Compound, Symmetry, System, Method, Result, lab value
aluminum nitride (AlN), F4̄3m, -, GW (G0W0 from PBE), calculated bandgap 4.77 eV, "band gap 5.4 eV (zincblende, 0 K)"
Ge7 Sn5, P3, -, SCAN, mean density of states in a window of roughly ±0.4 eV centred on E_F 0.108 states/eV per atom, -
Zn3Sn, I4/mmm, -, PET-OMat-S (machine-learned potential), average volume per atom 18.8 Å3/atom, -
C4 Cr1 Ti2 Zr1, C2/m, "(001) in-plane biaxial strain of +1%, no out-of-plane cell relaxation", GGA-PBEsol, mean density of states in a window of roughly ±0.2 eV centred on E_F 0.431 states/eV per atom; spin polarization near the Fermi level 43.70 %; maximum local spin moment 1.380 μ_B; strain energy 3.599 meV per atom; half-trace of the in-plane stress tensor (compression negative) 5.802 GPa, -